{"formula": "Si dangling bond (backed by two Si and one O) with added H near the interface of La-doped HfO2/SiO2 on Si(001)", "case": "interface 4 (lower Si(001) face in contact with SiO2), 0.4 Å into the Si", "xc": "HISS", "remark": "one site in one model; shallow levels aren't counted; a lower structure may be missing", "stable charge across the gap of Si [e]": 0.00}
{"formula": "Si dangling bond (backed by two N and one O) with added OH near the interface of Si4O5N2 on Si(001)", "case": "1.9 Å from interface 1 on the amorphous Si4O5N2 side", "xc": "HSE", "remark": "one site in one model; shallow levels aren't counted; a lower structure may be missing", "stable charge across the gap of Si [e]": 0.00}